DFT results

Formula & Case & Method & Remark & Result \\
\hline
gas-phase abstraction Ru(dmpd)2 + H → Ru(CH3C(CH2)CHC(CH2)CH2)(dmpd) + H2 & dmpd: 2,4-dimethylpentadienyl & transition-state theory with Eckart tunneling on r2SCAN-D4//ωB97X-D3(BJ) & not checked against measurements & log10 of the rate constant in cm³ molecule⁻¹ s⁻¹ (100 °C, high-pressure limit) -11.1; log10 of the rate constant in cm³ molecule⁻¹ s⁻¹ (200 °C, high-pressure limit) -11.0; log10 of the rate constant in cm³ molecule⁻¹ s⁻¹ (300 °C, high-pressure limit) -10.9; log10 of the rate constant in cm³ molecule⁻¹ s⁻¹ (400 °C, high-pressure limit) -10.8 \\
chlorine-terminated m-HfO$_{2}$($\bar{1}$11) with a Cl surface density of 9.2 nm⁻² & reaction Hf(OCH3)2* + 2 Cl* → Hf vacancy + HfCl2(OCH3)2(g) at a top Hf atom (originally bonded to 4 O and 3 Cl), cell area 1.31 nm² & rev-vdW-DF2//r2SCAN+rVV10 & not checked against measurements; includes the strain of a crowded layer; may include a rearrangement of the surface & desorption energy of the etch product 1.81 eV \\
(NH)_Te in free-standing monolayer 2H-MoTe$_{2}$ & - & r2SCAN+rVV10 & not checked against measurements & formation energy when neutral (from N2 gas, H2 gas and solid Te) -0.33 eV \\
gas-phase dissociative ionization e⁻ + TeMe(vinyl) → TeMe⁺ + C2H3 + 2 e⁻ & - & CCSD(T)//ωB97X-D3(BJ) & not checked against measurements & thermochemical threshold energy at 0 K 10.95 eV \\